Calculated properties

## Li3TaO4 (lithium orthotantalate) (I-42m, No. 121)
HSE results
magnetization M: 0.00 Bohr magnetons per atom

## Cs2CoO3 (Cc, No. 9)
r²SCAN+U results
remark: the magnetic order is undecided
magnetization M: 0.50 Bohr magnetons per atom